{"compound": "Zn0.125Mg0.875GeP2", "space_group": "I-42d", "system": "random alloy", "method": "hybrid DFT (HSE06)", "calculated E_g^SOC [eV]": 2.10, "calculated band gap bowing parameter [eV]": -0.01}